Relaxed structures from a DFT study of Ga at the Σ17 (530)[001] symmetric tilt grain boundary in bcc Mo

They can include metastable forms and reference structures, such as a clean host or a free molecule. Learned potentials proposed many of the starting structures, and made any amorphous part.

A periodic cell (GaMo143), relaxed in r2SCAN with the first 24 atoms held:
144
Lattice="9.4523 0 0 4.7262 9.186 0 0 0 26.3686" pbc="T T T"
Mo 3.284 4.9 0.523
Mo 6.435 4.9 0.523
Mo 9.585 4.9 0.523
Mo 4.811 7.105 0.649
Mo 7.962 7.105 0.649
Mo 11.112 7.105 0.649
Mo 2.116 0.154 1.606
Mo 5.267 0.154 1.606
Mo 8.418 0.154 1.606
Mo 3.649 2.293 1.946
Mo 6.8 2.293 1.946
Mo 9.951 2.293 1.946
Mo 6.012 6.886 24.422
Mo 9.163 6.886 24.422
Mo 12.314 6.886 24.422
Mo 4.479 4.747 24.763
Mo 7.63 4.747 24.763
Mo 10.781 4.747 24.763
Mo 2.448 2.512 25.72
Mo 5.598 2.512 25.72
Mo 8.749 2.512 25.72
Mo 0.921 0.307 25.845
Mo 4.072 0.307 25.845
Mo 7.223 0.307 25.845
Mo 5.052 4.438 2.584
Mo 8.203 4.436 2.583
Mo 11.353 4.437 2.583
Mo 3.486 6.63 3.044
Mo 6.639 6.631 3.045
Mo 9.788 6.631 3.041
Mo 5.15 8.744 3.64
Mo 8.301 8.748 3.645
Mo 11.45 8.747 3.646
Mo 1.996 1.761 4.181
Mo 5.146 1.761 4.18
Mo 8.299 1.761 4.18
Mo 3.546 3.901 4.704
Mo 6.696 3.902 4.703
Mo 9.847 3.906 4.703
Mo 5.119 6.062 5.239
Mo 8.27 6.063 5.237
Mo 11.42 6.062 5.24
Mo 6.707 8.215 5.795
Mo 9.857 8.213 5.794
Mo 13.006 8.212 5.794
Mo 3.558 1.19 6.322
Mo 6.708 1.192 6.319
Mo 9.857 1.191 6.311
Mo 1.972 3.349 6.879
Mo 5.122 3.347 6.877
Mo 8.274 3.352 6.875
Mo 3.55 5.51 7.401
Mo 6.703 5.51 7.399
Mo 9.853 5.517 7.411
Mo 8.29 7.655 7.946
Mo 11.442 7.659 7.95
Mo 5.138 7.659 7.952
Mo 1.988 0.637 8.495
Mo 5.143 0.632 8.493
Mo 8.297 0.641 8.477
Mo 3.531 2.774 9.024
Mo 6.675 2.78 9.022
Mo 9.833 2.776 9.018
Mo 5.096 4.974 9.546
Mo 8.25 4.98 9.542
Mo 11.401 4.981 9.546
Mo 13.078 7.101 10.143
Mo 6.768 7.09 10.152
Mo 9.934 7.115 10.198
Mo 0.491 0.092 10.597
Mo 3.641 0.077 10.569
Mo 6.814 0.104 10.575
Mo 4.993 2.214 11.307
Mo 1.842 2.25 11.274
Mo 8.159 2.251 11.254
Mo 3.395 4.386 11.574
Mo 6.529 4.395 11.573
Mo 9.681 4.389 11.58
Mo 5.466 6.644 12.586
Mo 8.582 6.605 12.578
Mo 11.809 6.585 12.609
Ga 10.217 8.773 12.645
Mo 7.01 8.876 12.649
Mo 13.307 8.859 12.659
Mo 4.552 4.291 13.724
Mo 7.701 4.278 13.711
Mo 10.858 4.278 13.713
Mo 6.131 2.092 13.898
Mo 9.293 2.11 13.896
Mo 2.953 2.12 13.954
Mo 8.9 9.09 14.748
Mo 5.76 9.074 14.758
Mo 12.067 9.066 14.783
Mo 4.24 6.919 15.135
Mo 7.384 6.94 15.127
Mo 10.526 6.935 15.103
Mo 2.8 4.79 15.767
Mo 5.955 4.781 15.76
Mo 9.101 4.783 15.761
Mo 4.374 2.588 16.244
Mo 7.516 2.579 16.232
Mo 10.667 2.577 16.242
Mo 5.864 0.445 16.81
Mo 9.025 0.45 16.816
Mo 2.724 0.452 16.818
Mo 9.026 7.449 17.347
Mo 5.879 7.447 17.35
Mo 12.18 7.446 17.359
Mo 4.327 5.298 17.885
Mo 7.479 5.299 17.879
Mo 10.628 5.303 17.874
Mo 2.754 3.133 18.42
Mo 5.906 3.128 18.417
Mo 9.055 3.13 18.417
Mo 1.171 0.975 18.977
Mo 4.321 0.974 18.969
Mo 7.47 0.975 18.968
Mo 4.321 7.997 19.496
Mo 7.474 7.995 19.494
Mo 10.621 7.995 19.496
Mo 9.057 5.833 20.049
Mo 5.906 5.832 20.051
Mo 12.206 5.833 20.052
Mo 4.33 3.664 20.579
Mo 7.481 3.665 20.577
Mo 10.632 3.667 20.578
Mo 2.744 1.508 21.131
Mo 5.897 1.508 21.132
Mo 9.046 1.507 21.132
Mo 5.898 8.529 21.671
Mo 9.049 8.529 21.667
Mo 12.199 8.531 21.668
Mo 4.354 6.381 22.191
Mo 7.506 6.381 22.192
Mo 10.656 6.382 22.194
Mo 2.784 4.179 22.72
Mo 5.935 4.179 22.721
Mo 9.085 4.179 22.719
Mo 1.117 2.055 23.328
Mo 4.268 2.055 23.328
Mo 7.42 2.055 23.328
Mo 7.412 9.046 23.784
Mo 10.562 9.046 23.787
Mo 13.714 9.045 23.785

A periodic cell (GaMo143), relaxed in r2SCAN with the first 24 atoms held:
144
Lattice="9.4523 0 0 4.7262 9.186 0 0 0 26.3686" pbc="T T T"
Mo 3.284 4.9 0.523
Mo 6.435 4.9 0.523
Mo 9.585 4.9 0.523
Mo 4.811 7.105 0.649
Mo 7.962 7.105 0.649
Mo 11.112 7.105 0.649
Mo 2.116 0.154 1.606
Mo 5.267 0.154 1.606
Mo 8.418 0.154 1.606
Mo 3.649 2.293 1.946
Mo 6.8 2.293 1.946
Mo 9.951 2.293 1.946
Mo 6.012 6.886 24.422
Mo 9.163 6.886 24.422
Mo 12.314 6.886 24.422
Mo 4.479 4.747 24.763
Mo 7.63 4.747 24.763
Mo 10.781 4.747 24.763
Mo 2.448 2.512 25.72
Mo 5.598 2.512 25.72
Mo 8.749 2.512 25.72
Mo 0.921 0.307 25.845
Mo 4.072 0.307 25.845
Mo 7.223 0.307 25.845
Mo 5.048 4.439 2.576
Mo 8.199 4.443 2.584
Mo 11.349 4.444 2.584
Mo 3.483 6.637 3.044
Mo 6.631 6.636 3.042
Mo 9.783 6.637 3.046
Mo 5.144 8.761 3.647
Mo 8.295 8.755 3.646
Mo 11.447 8.755 3.646
Mo 1.988 1.769 4.179
Mo 5.139 1.768 4.18
Mo 8.292 1.768 4.18
Mo 3.538 3.913 4.705
Mo 6.691 3.913 4.705
Mo 9.841 3.909 4.7
Mo 5.111 6.076 5.228
Mo 8.261 6.075 5.238
Mo 11.413 6.075 5.242
Mo 6.698 8.226 5.794
Mo 9.847 8.226 5.796
Mo 12.998 8.226 5.796
Mo 3.549 1.204 6.317
Mo 6.7 1.205 6.32
Mo 9.85 1.214 6.337
Mo 1.96 3.36 6.873
Mo 5.111 3.363 6.873
Mo 8.262 3.361 6.872
Mo 3.543 5.526 7.398
Mo 6.684 5.53 7.392
Mo 9.841 5.522 7.389
Mo 5.128 7.681 7.951
Mo 8.281 7.684 7.951
Mo 11.43 7.687 7.956
Mo 1.976 0.654 8.492
Mo 5.129 0.651 8.496
Mo 8.275 0.657 8.49
Mo 3.527 2.792 9.016
Mo 6.668 2.797 9.014
Mo 9.816 2.832 9.074
Mo 5.09 4.998 9.538
Mo 8.221 5.006 9.508
Mo 11.413 5.001 9.506
Mo 6.76 7.115 10.155
Mo 9.918 7.083 10.159
Mo 13.066 7.122 10.151
Mo 0.478 0.119 10.607
Mo 3.633 0.105 10.599
Mo 6.777 0.132 10.608
Mo 1.861 2.262 11.26
Mo 4.996 2.278 11.258
Mo 8.156 2.259 11.256
Ga 9.705 4.467 11.509
Mo 3.379 4.428 11.581
Mo 6.533 4.414 11.572
Mo 5.466 6.681 12.552
Mo 11.782 6.673 12.578
Mo 8.65 6.644 12.689
Mo 10.113 8.839 12.664
Mo 6.978 8.87 12.663
Mo 13.284 8.853 12.666
Mo 4.587 4.295 13.697
Mo 7.745 4.273 13.688
Mo 10.868 4.264 13.709
Mo 6.188 2.087 13.835
Mo 3.026 2.109 13.853
Mo 9.333 2.067 13.876
Mo 5.777 9.044 14.791
Mo 12.068 9.049 14.787
Mo 8.917 9.067 14.791
Mo 4.241 6.896 15.137
Mo 7.396 6.91 15.123
Mo 10.539 6.905 15.129
Mo 2.819 4.748 15.739
Mo 9.128 4.752 15.74
Mo 5.975 4.749 15.752
Mo 4.389 2.565 16.222
Mo 7.538 2.558 16.227
Mo 10.69 2.562 16.23
Mo 2.732 0.435 16.832
Mo 5.88 0.433 16.826
Mo 9.03 0.437 16.827
Mo 5.885 7.419 17.356
Mo 9.037 7.421 17.356
Mo 12.189 7.419 17.357
Mo 4.337 5.278 17.883
Mo 7.491 5.276 17.874
Mo 10.639 5.277 17.873
Mo 2.764 3.118 18.415
Mo 5.915 3.114 18.416
Mo 9.065 3.115 18.413
Mo 1.178 0.957 18.973
Mo 4.33 0.958 18.973
Mo 7.48 0.958 18.972
Mo 4.33 7.98 19.497
Mo 7.479 7.977 19.498
Mo 10.631 7.977 19.498
Mo 5.911 5.816 20.048
Mo 9.062 5.817 20.052
Mo 12.214 5.817 20.051
Mo 4.335 3.65 20.579
Mo 7.486 3.653 20.576
Mo 10.637 3.652 20.576
Mo 2.752 1.497 21.131
Mo 5.902 1.497 21.131
Mo 9.054 1.497 21.13
Mo 5.904 8.518 21.668
Mo 9.054 8.52 21.668
Mo 12.205 8.52 21.669
Mo 4.359 6.373 22.191
Mo 7.511 6.372 22.194
Mo 10.661 6.372 22.193
Mo 2.787 4.172 22.721
Mo 5.938 4.173 22.72
Mo 9.088 4.172 22.722
Mo 1.121 2.05 23.328
Mo 4.273 2.05 23.329
Mo 7.423 2.05 23.329
Mo 7.415 9.041 23.786
Mo 10.566 9.041 23.785
Mo 13.717 9.041 23.785

A periodic cell (GaMo143), relaxed in r2SCAN with the first 24 atoms held:
144
Lattice="9.4523 0 0 4.7262 9.186 0 0 0 26.3686" pbc="T T T"
Mo 3.284 4.9 0.523
Mo 6.435 4.9 0.523
Mo 9.585 4.9 0.523
Mo 4.811 7.105 0.649
Mo 7.962 7.105 0.649
Mo 11.112 7.105 0.649
Mo 2.116 0.154 1.606
Mo 5.267 0.154 1.606
Mo 8.418 0.154 1.606
Mo 3.649 2.293 1.946
Mo 6.8 2.293 1.946
Mo 9.951 2.293 1.946
Mo 6.012 6.886 24.422
Mo 9.163 6.886 24.422
Mo 12.314 6.886 24.422
Mo 4.479 4.747 24.763
Mo 7.63 4.747 24.763
Mo 10.781 4.747 24.763
Mo 2.448 2.512 25.72
Mo 5.598 2.512 25.72
Mo 8.749 2.512 25.72
Mo 0.921 0.307 25.845
Mo 4.072 0.307 25.845
Mo 7.223 0.307 25.845
Mo 5.049 4.444 2.581
Mo 8.198 4.442 2.583
Mo 11.35 4.445 2.583
Mo 3.484 6.64 3.041
Mo 6.635 6.642 3.039
Mo 9.786 6.637 3.04
Mo 5.146 8.758 3.645
Mo 8.297 8.756 3.644
Mo 11.448 8.757 3.645
Mo 1.991 1.772 4.175
Mo 5.143 1.775 4.178
Mo 8.294 1.774 4.183
Mo 3.541 3.918 4.701
Mo 6.693 3.919 4.695
Mo 9.843 3.918 4.703
Mo 5.114 6.074 5.234
Mo 8.263 6.075 5.235
Mo 11.415 6.08 5.237
Mo 6.698 8.236 5.794
Mo 9.85 8.229 5.786
Mo 13.002 8.231 5.789
Mo 3.551 1.211 6.309
Mo 6.701 1.212 6.319
Mo 9.85 1.214 6.315
Mo 1.965 3.373 6.867
Mo 5.116 3.371 6.875
Mo 8.265 3.372 6.876
Mo 3.539 5.537 7.397
Mo 6.691 5.531 7.393
Mo 9.841 5.536 7.398
Mo 5.128 7.686 7.937
Mo 8.278 7.682 7.937
Mo 11.43 7.682 7.956
Mo 1.98 0.685 8.483
Mo 5.134 0.663 8.473
Mo 8.277 0.663 8.482
Mo 3.534 2.816 9.013
Mo 6.676 2.808 9.021
Mo 9.82 2.811 9.028
Mo 5.088 5.017 9.542
Mo 8.239 5.016 9.548
Mo 11.384 4.99 9.54
Mo 6.752 7.125 10.127
Mo 9.906 7.145 10.135
Mo 13.054 7.129 10.14
Mo 0.466 0.113 10.57
Mo 3.631 0.115 10.561
Mo 6.772 0.148 10.596
Mo 4.979 2.295 11.249
Mo 8.193 2.294 11.252
Ga 1.867 2.248 11.392
Mo 6.538 4.428 11.575
Mo 3.392 4.452 11.588
Mo 9.682 4.474 11.591
Mo 8.546 6.686 12.513
Mo 11.708 6.704 12.5
Mo 5.432 6.673 12.559
Mo 6.947 8.908 12.636
Mo 10.117 8.876 12.652
Mo 13.271 8.87 12.65
Mo 4.588 4.273 13.696
Mo 7.738 4.287 13.703
Mo 10.92 4.264 13.702
Mo 6.187 2.089 13.853
Mo 9.3 2.089 13.912
Mo 3.012 2.056 13.997
Mo 5.761 9.042 14.78
Mo 8.904 9.026 14.786
Mo 12.059 9.03 14.778
Mo 4.226 6.889 15.118
Mo 7.373 6.892 15.114
Mo 10.532 6.88 15.113
Mo 2.822 4.75 15.777
Mo 5.969 4.741 15.762
Mo 9.126 4.744 15.768
Mo 4.393 2.554 16.238
Mo 7.538 2.55 16.225
Mo 10.691 2.55 16.246
Mo 2.727 0.42 16.835
Mo 5.877 0.421 16.825
Mo 9.028 0.422 16.823
Mo 5.883 7.414 17.353
Mo 9.031 7.411 17.356
Mo 12.182 7.414 17.356
Mo 4.338 5.268 17.884
Mo 7.489 5.266 17.88
Mo 10.637 5.268 17.884
Mo 2.764 3.103 18.425
Mo 5.918 3.103 18.426
Mo 9.065 3.102 18.423
Mo 1.177 0.948 18.977
Mo 4.33 0.948 18.973
Mo 7.481 0.948 18.975
Mo 4.328 7.971 19.497
Mo 7.48 7.969 19.5
Mo 10.63 7.97 19.496
Mo 5.912 5.812 20.054
Mo 9.062 5.811 20.053
Mo 12.213 5.812 20.054
Mo 4.336 3.644 20.582
Mo 7.485 3.645 20.578
Mo 10.636 3.645 20.582
Mo 2.751 1.49 21.134
Mo 5.901 1.489 21.135
Mo 9.052 1.49 21.134
Mo 5.903 8.514 21.671
Mo 9.053 8.514 21.67
Mo 12.204 8.514 21.67
Mo 4.357 6.368 22.192
Mo 7.508 6.368 22.193
Mo 10.659 6.369 22.193
Mo 2.787 4.169 22.723
Mo 5.937 4.168 22.723
Mo 9.088 4.168 22.724
Mo 1.121 2.047 23.33
Mo 4.271 2.047 23.331
Mo 7.422 2.047 23.329
Mo 7.415 9.037 23.787
Mo 10.566 9.037 23.788
Mo 13.716 9.037 23.787

A periodic cell (GaMo143), relaxed in r2SCAN with the first 24 atoms held:
144
Lattice="9.4523 0 0 4.7262 9.186 0 0 0 26.3686" pbc="T T T"
Mo 3.284 4.9 0.523
Mo 6.435 4.9 0.523
Mo 9.585 4.9 0.523
Mo 4.811 7.105 0.649
Mo 7.962 7.105 0.649
Mo 11.112 7.105 0.649
Mo 2.116 0.154 1.606
Mo 5.267 0.154 1.606
Mo 8.418 0.154 1.606
Mo 3.649 2.293 1.946
Mo 6.8 2.293 1.946
Mo 9.951 2.293 1.946
Mo 6.012 6.886 24.422
Mo 9.163 6.886 24.422
Mo 12.314 6.886 24.422
Mo 4.479 4.747 24.763
Mo 7.63 4.747 24.763
Mo 10.781 4.747 24.763
Mo 2.448 2.512 25.72
Mo 5.598 2.512 25.72
Mo 8.749 2.512 25.72
Mo 0.921 0.307 25.845
Mo 4.072 0.307 25.845
Mo 7.223 0.307 25.845
Mo 5.044 4.454 2.58
Mo 8.195 4.455 2.579
Mo 11.345 4.455 2.581
Mo 3.478 6.65 3.037
Mo 6.627 6.651 3.04
Mo 9.779 6.65 3.041
Mo 5.142 8.773 3.647
Mo 8.293 8.773 3.647
Mo 11.444 8.772 3.647
Mo 1.986 1.79 4.173
Mo 5.137 1.79 4.173
Mo 8.287 1.792 4.173
Mo 3.534 3.938 4.699
Mo 6.685 3.937 4.697
Mo 9.837 3.938 4.698
Mo 5.106 6.103 5.233
Mo 8.258 6.1 5.23
Mo 11.408 6.102 5.235
Mo 6.693 8.258 5.787
Mo 9.842 8.26 5.79
Mo 12.993 8.259 5.783
Mo 3.542 1.243 6.314
Mo 6.693 1.24 6.315
Mo 9.843 1.24 6.317
Mo 1.955 3.404 6.869
Mo 5.105 3.4 6.866
Mo 8.257 3.404 6.869
Mo 3.529 5.564 7.394
Mo 6.678 5.564 7.384
Mo 9.833 5.568 7.387
Mo 5.115 7.726 7.946
Mo 8.267 7.725 7.935
Mo 11.42 7.727 7.944
Mo 1.961 0.713 8.48
Mo 5.114 0.708 8.485
Mo 8.263 0.704 8.48
Mo 3.514 2.851 9.026
Mo 6.665 2.854 9.01
Mo 9.815 2.864 9.016
Mo 5.08 5.04 9.537
Mo 11.388 5.048 9.548
Mo 8.23 5.053 9.531
Mo 6.712 7.183 10.098
Mo 9.891 7.173 10.124
Mo 13.029 7.173 10.125
Mo 0.442 0.204 10.592
Mo 3.602 0.17 10.588
Mo 6.745 0.202 10.608
Mo 1.872 2.338 11.236
Mo 5.021 2.343 11.248
Mo 8.178 2.337 11.226
Mo 3.403 4.501 11.612
Mo 6.543 4.483 11.594
Mo 9.687 4.512 11.611
Mo 5.348 6.731 12.417
Mo 11.584 6.721 12.429
Ga 8.378 6.699 12.471
Mo 6.898 8.945 12.644
Mo 13.219 8.873 12.636
Mo 10.072 8.908 12.655
Mo 10.972 4.244 13.711
Mo 4.67 4.26 13.717
Mo 7.868 4.289 13.7
Mo 3.09 2.082 13.825
Mo 6.256 2.077 13.791
Mo 9.39 2.067 13.814
Mo 5.753 8.982 14.786
Mo 8.897 8.998 14.804
Mo 12.055 8.999 14.785
Mo 4.224 6.844 15.096
Mo 7.382 6.818 15.147
Mo 10.546 6.842 15.132
Mo 2.856 4.686 15.787
Mo 6.011 4.685 15.794
Mo 9.166 4.686 15.803
Mo 4.412 2.502 16.222
Mo 7.566 2.506 16.22
Mo 10.714 2.498 16.231
Mo 2.728 0.387 16.832
Mo 5.881 0.388 16.827
Mo 9.033 0.382 16.823
Mo 12.191 7.372 17.343
Mo 5.891 7.373 17.352
Mo 9.04 7.368 17.356
Mo 4.354 5.23 17.886
Mo 7.504 5.229 17.895
Mo 10.659 5.227 17.896
Mo 2.78 3.064 18.43
Mo 5.932 3.064 18.431
Mo 9.08 3.062 18.429
Mo 1.188 0.913 18.974
Mo 4.341 0.915 18.972
Mo 7.491 0.912 18.971
Mo 4.337 7.94 19.498
Mo 7.491 7.939 19.497
Mo 10.641 7.941 19.496
Mo 5.921 5.784 20.055
Mo 9.073 5.783 20.059
Mo 12.224 5.784 20.057
Mo 4.344 3.619 20.581
Mo 7.493 3.618 20.582
Mo 10.644 3.618 20.584
Mo 2.757 1.468 21.135
Mo 5.908 1.467 21.135
Mo 9.059 1.468 21.135
Mo 5.909 8.494 21.671
Mo 9.06 8.495 21.67
Mo 12.212 8.494 21.668
Mo 4.362 6.351 22.193
Mo 7.512 6.351 22.193
Mo 10.664 6.352 22.193
Mo 2.792 4.152 22.727
Mo 5.942 4.153 22.727
Mo 9.093 4.152 22.728
Mo 1.127 2.035 23.331
Mo 4.278 2.036 23.332
Mo 7.428 2.035 23.33
Mo 7.419 9.027 23.787
Mo 10.57 9.026 23.788
Mo 13.721 9.027 23.787

A periodic cell (GaMo143), relaxed in r2SCAN with the first 24 atoms held:
144
Lattice="9.4523 0 0 4.7262 9.186 0 0 0 26.3686" pbc="T T T"
Mo 3.284 4.9 0.523
Mo 6.435 4.9 0.523
Mo 9.585 4.9 0.523
Mo 4.811 7.105 0.649
Mo 7.962 7.105 0.649
Mo 11.112 7.105 0.649
Mo 2.116 0.154 1.606
Mo 5.267 0.154 1.606
Mo 8.418 0.154 1.606
Mo 3.649 2.293 1.946
Mo 6.8 2.293 1.946
Mo 9.951 2.293 1.946
Mo 6.012 6.886 24.422
Mo 9.163 6.886 24.422
Mo 12.314 6.886 24.422
Mo 4.479 4.747 24.763
Mo 7.63 4.747 24.763
Mo 10.781 4.747 24.763
Mo 2.448 2.512 25.72
Mo 5.598 2.512 25.72
Mo 8.749 2.512 25.72
Mo 0.921 0.307 25.845
Mo 4.072 0.307 25.845
Mo 7.223 0.307 25.845
Mo 5.049 4.441 2.582
Mo 8.2 4.44 2.581
Mo 11.35 4.439 2.584
Mo 3.485 6.636 3.048
Mo 6.636 6.638 3.046
Mo 9.786 6.634 3.039
Mo 5.146 8.751 3.639
Mo 8.298 8.754 3.648
Mo 11.447 8.752 3.647
Mo 1.992 1.761 4.18
Mo 5.143 1.766 4.18
Mo 8.293 1.763 4.178
Mo 3.543 3.908 4.698
Mo 6.693 3.906 4.699
Mo 9.844 3.914 4.71
Mo 5.112 6.071 5.241
Mo 8.262 6.072 5.23
Mo 11.415 6.072 5.233
Mo 6.701 8.22 5.798
Mo 9.85 8.22 5.786
Mo 13.001 8.223 5.797
Mo 3.554 1.204 6.317
Mo 6.708 1.2 6.319
Mo 9.854 1.195 6.317
Mo 1.967 3.358 6.864
Mo 5.117 3.35 6.879
Mo 8.268 3.355 6.862
Mo 3.547 5.517 7.39
Mo 6.691 5.518 7.388
Mo 9.845 5.543 7.41
Mo 8.276 7.678 7.948
Mo 11.447 7.676 7.947
Mo 5.132 7.675 7.952
Mo 5.133 0.623 8.491
Mo 1.975 0.658 8.486
Mo 8.281 0.66 8.488
Mo 3.527 2.791 9.016
Mo 6.673 2.8 9.014
Mo 9.827 2.789 9.006
Mo 5.09 5.004 9.536
Mo 8.227 4.971 9.508
Mo 11.403 4.974 9.508
Mo 6.778 7.112 10.149
Mo 13.042 7.116 10.147
Ga 9.916 7.082 10.282
Mo 0.482 0.121 10.596
Mo 3.632 0.115 10.602
Mo 6.793 0.143 10.601
Mo 5.004 2.284 11.238
Mo 1.847 2.28 11.257
Mo 8.164 2.281 11.263
Mo 9.71 4.46 11.541
Mo 3.396 4.421 11.57
Mo 6.535 4.421 11.571
Mo 5.458 6.676 12.548
Mo 11.79 6.649 12.642
Mo 10.105 8.822 12.623
Mo 6.975 8.874 12.642
Mo 13.282 8.865 12.654
Mo 8.648 6.585 12.808
Mo 4.578 4.289 13.705
Mo 7.718 4.27 13.709
Mo 10.863 4.287 13.7
Mo 9.348 2.098 13.833
Mo 3.031 2.099 13.872
Mo 6.171 2.074 13.866
Mo 5.776 9.054 14.776
Mo 8.933 9.084 14.78
Mo 12.07 9.059 14.783
Mo 4.235 6.914 15.129
Mo 7.379 6.923 15.144
Mo 10.539 6.917 15.15
Mo 2.815 4.768 15.749
Mo 5.966 4.762 15.767
Mo 9.115 4.765 15.755
Mo 4.384 2.573 16.235
Mo 7.534 2.563 16.229
Mo 10.681 2.572 16.224
Mo 2.732 0.443 16.824
Mo 5.88 0.443 16.829
Mo 9.03 0.442 16.823
Mo 5.881 7.431 17.364
Mo 9.033 7.436 17.359
Mo 12.187 7.432 17.361
Mo 4.332 5.284 17.882
Mo 7.485 5.284 17.881
Mo 10.636 5.284 17.881
Mo 2.76 3.122 18.415
Mo 5.911 3.12 18.42
Mo 9.062 3.122 18.418
Mo 1.177 0.967 18.974
Mo 4.328 0.966 18.975
Mo 7.48 0.965 18.974
Mo 4.328 7.984 19.498
Mo 7.477 7.985 19.501
Mo 10.63 7.985 19.501
Mo 5.91 5.822 20.056
Mo 9.062 5.824 20.052
Mo 12.211 5.822 20.053
Mo 4.333 3.657 20.58
Mo 7.485 3.657 20.579
Mo 10.635 3.658 20.578
Mo 2.749 1.502 21.132
Mo 5.9 1.502 21.134
Mo 9.051 1.5 21.131
Mo 5.902 8.525 21.67
Mo 9.053 8.524 21.67
Mo 12.203 8.524 21.67
Mo 4.358 6.377 22.194
Mo 7.509 6.377 22.195
Mo 10.659 6.376 22.195
Mo 2.787 4.175 22.722
Mo 5.937 4.175 22.723
Mo 9.088 4.174 22.721
Mo 1.122 2.053 23.329
Mo 4.273 2.053 23.329
Mo 7.423 2.053 23.33
Mo 7.414 9.042 23.786
Mo 10.564 9.042 23.787
Mo 13.716 9.043 23.786

A periodic cell (GaMo143), relaxed in r2SCAN with the first 24 atoms held:
144
Lattice="9.4523 0 0 4.7262 9.186 0 0 0 26.3686" pbc="T T T"
Mo 3.284 4.9 0.523
Mo 6.435 4.9 0.523
Mo 9.585 4.9 0.523
Mo 4.811 7.105 0.649
Mo 7.962 7.105 0.649
Mo 11.112 7.105 0.649
Mo 2.116 0.154 1.606
Mo 5.267 0.154 1.606
Mo 8.418 0.154 1.606
Mo 3.649 2.293 1.946
Mo 6.8 2.293 1.946
Mo 9.951 2.293 1.946
Mo 6.012 6.886 24.422
Mo 9.163 6.886 24.422
Mo 12.314 6.886 24.422
Mo 4.479 4.747 24.763
Mo 7.63 4.747 24.763
Mo 10.781 4.747 24.763
Mo 2.448 2.512 25.72
Mo 5.598 2.512 25.72
Mo 8.749 2.512 25.72
Mo 0.921 0.307 25.845
Mo 4.072 0.307 25.845
Mo 7.223 0.307 25.845
Mo 5.049 4.445 2.582
Mo 8.199 4.44 2.582
Mo 11.35 4.439 2.583
Mo 3.482 6.632 3.042
Mo 6.632 6.631 3.044
Mo 9.784 6.633 3.042
Mo 5.146 8.745 3.644
Mo 8.295 8.75 3.646
Mo 11.449 8.751 3.647
Mo 1.99 1.764 4.178
Mo 5.141 1.766 4.171
Mo 8.293 1.764 4.18
Mo 3.538 3.906 4.705
Mo 6.691 3.904 4.703
Mo 9.842 3.907 4.704
Mo 8.263 6.066 5.237
Mo 11.415 6.065 5.239
Mo 5.112 6.072 5.254
Mo 6.697 8.213 5.786
Mo 9.848 8.216 5.795
Mo 13 8.213 5.787
Mo 3.553 1.198 6.311
Mo 6.694 1.198 6.314
Mo 9.851 1.195 6.307
Mo 1.965 3.362 6.874
Mo 5.113 3.353 6.877
Mo 8.266 3.361 6.875
Mo 3.536 5.514 7.4
Mo 6.69 5.512 7.395
Mo 9.84 5.504 7.41
Mo 8.284 7.665 7.941
Mo 11.426 7.663 7.948
Mo 5.13 7.688 7.99
Mo 2.009 0.661 8.435
Mo 8.246 0.654 8.442
Mo 5.123 0.648 8.488
Mo 3.516 2.792 9.026
Mo 6.66 2.794 9.022
Mo 9.812 2.736 9.055
Mo 8.236 4.991 9.543
Mo 11.384 4.976 9.546
Mo 5.082 4.979 9.551
Mo 6.775 7.076 10.131
Mo 9.911 7.106 10.147
Mo 13.035 7.079 10.155
Ga 0.467 0.105 10.477
Mo 3.615 0.106 10.582
Mo 6.795 0.11 10.589
Mo 1.827 2.264 11.32
Mo 4.988 2.272 11.269
Mo 8.129 2.286 11.259
Mo 3.37 4.409 11.597
Mo 6.525 4.41 11.597
Mo 9.679 4.414 11.591
Mo 5.428 6.671 12.481
Mo 8.594 6.679 12.556
Mo 11.756 6.696 12.589
Mo 6.999 8.841 12.638
Mo 10.137 8.857 12.64
Mo 13.321 8.892 12.643
Mo 4.587 4.302 13.712
Mo 7.737 4.296 13.721
Mo 10.88 4.293 13.718
Mo 3.012 2.118 13.887
Mo 6.16 2.105 13.891
Mo 9.295 2.127 13.94
Mo 5.766 9.068 14.75
Mo 12.074 9.069 14.749
Mo 8.926 9.065 14.767
Mo 4.241 6.924 15.122
Mo 7.39 6.916 15.126
Mo 10.542 6.92 15.123
Mo 2.825 4.775 15.77
Mo 5.976 4.773 15.774
Mo 9.126 4.776 15.777
Mo 4.39 2.574 16.234
Mo 7.539 2.57 16.245
Mo 10.695 2.575 16.243
Mo 2.734 0.445 16.818
Mo 5.887 0.447 16.821
Mo 9.04 0.445 16.814
Mo 5.886 7.441 17.347
Mo 12.191 7.443 17.349
Mo 9.038 7.443 17.356
Mo 4.342 5.291 17.883
Mo 7.492 5.29 17.886
Mo 10.644 5.291 17.885
Mo 2.769 3.122 18.421
Mo 5.92 3.123 18.422
Mo 9.071 3.122 18.423
Mo 1.183 0.966 18.974
Mo 4.334 0.966 18.971
Mo 7.483 0.965 18.973
Mo 4.332 7.989 19.496
Mo 7.482 7.988 19.496
Mo 10.633 7.988 19.499
Mo 5.915 5.829 20.052
Mo 9.066 5.828 20.054
Mo 12.217 5.829 20.051
Mo 4.337 3.659 20.578
Mo 7.488 3.659 20.579
Mo 10.639 3.659 20.58
Mo 2.753 1.503 21.134
Mo 5.903 1.502 21.133
Mo 9.054 1.502 21.133
Mo 5.905 8.526 21.67
Mo 9.056 8.527 21.668
Mo 12.207 8.526 21.669
Mo 4.361 6.378 22.193
Mo 7.511 6.378 22.193
Mo 10.662 6.377 22.194
Mo 2.788 4.178 22.721
Mo 5.939 4.177 22.721
Mo 9.09 4.176 22.723
Mo 1.123 2.053 23.329
Mo 4.271 2.053 23.329
Mo 7.423 2.053 23.329
Mo 7.415 9.042 23.787
Mo 10.566 9.043 23.786
Mo 13.717 9.043 23.786
